Q: What does DFT-r2SCAN give for orthorhombic SiB3 (#65)?
A: The mean atomic volume is 10.2 Å3/atom.